DFT results

When the hafnium titanium zirconium sulfide HfTiZr2S8 (C222) (+1.5% biaxial strain parallel to (100)) is calculated with PBE, the longest distance from Hf to its first shell of neighbours is 2.563 Å and the strain normal to the (100) plane is -1.269 %.
When Hf3TiSi8 (C222) (+1% biaxial strain in the (001) plane) is calculated with PBE, the longest distance from Hf to its first shell of neighbours is 3.341 Å and the strain normal to the (001) plane is -0.328 %.
We ran PBEsol on the hafnium zirconium titanium oxide HfZrTi2O8 (Imm2) (+1.6% biaxial strain parallel to (001)) and found that its longest distance from Hf to its first shell of neighbours is 2.088 Å and its strain normal to the (001) plane is -0.907 %.
We ran PBE on Hf5CN4 (C2/m) (-1% uniaxial strain parallel to [010]) and found that its longest distance from Hf to its first shell of neighbours is 2.312 Å and its mean transverse strain is 0.253 %.
We ran PBEsol on Zr3HfO8 (Pmm2) and found that its longest distance from Hf to its first shell of neighbours is 2.062 Å.
We ran PBE on the strontium hafnium antimonide SrHfSb6 (Cm) (at 3 GPa) and found that its longest distance from Hf to its first shell of neighbours is 3.212 Å and its change in volume is -6.710 %.
When m-hafnium dioxide (-3% biaxial strain parallel to (001)) is calculated with PBEsol, the longest distance from Hf to its first shell of neighbours is 2.268 Å and the strain normal to the (001) plane is 3.148 %.
We ran r2SCAN on HfTa2ZrSi4 (Pmm2) (+1% biaxial strain in the (001) plane) and found that its longest distance from Hf to its first shell of neighbours is 3.071 Å and its strain normal to the (001) plane is -1.348 %.
We ran PBE on HfTiNi2Si4 (Pm) (+1% uniaxial strain along [100]) and found that its longest distance from Hf to its first shell of neighbours is 3.107 Å and its mean transverse strain is -0.330 %.
When Hf2Ti7 (Amm2) is calculated with LDA, the longest distance from Hf to its first shell of neighbours is 3.071 Å.
When the hafnium molybdenum sulfide HfMoS4 (Pm) (+2% biaxial strain parallel to (001)) is calculated with PBE+D3(BJ), the longest distance from Hf to its first shell of neighbours is 2.591 Å and the strain normal to the (001) plane is -1.050 %.
We ran PBE on Hf4Ti4Si5 (Cmmm) (+1.5% biaxial strain in the (001) plane) and found that its longest distance from Hf to its first shell of neighbours is 3.188 Å and its strain normal to the (001) plane is -1.452 %.